- PtPb (space group P63/mmc): PBE mean distance to the nearest neighbour 2.833 Å, lattice constant a 4.393 Å, lattice constant c 5.551 Å, mean distance from the Pb site to its 6 nearest neighbours 2.891 Å [expt.: a = 4.258, c = 5.467 Å (anti-NiAs type, 298 K)]
- CoVS$_2$Br$_2$, isolated sheet, +2.25% in-plane biaxial strain: LDA mean distance to the nearest neighbour 2.321 Å, height between the outermost atoms 5.502 Å, shortest distance from V to its first shell of neighbours 2.354 Å, longest distance from V to its first shell of neighbours 2.486 Å